Calculated properties

graphite (0001), one impact of a neutral 5 eV Ar atom, incidence angle 45° from the surface normal, impact parameters 2.00 and 1.01 Å to two top-layer C atoms, slab at 0 K | r²SCAN molecular dynamics (remark: not checked against measurements; one trajectory, not a mean) | no. of slab bonds still broken at the end 0.00